According to HSE06@PBE, a sheet of SnSe has an IP of 4.14 eV.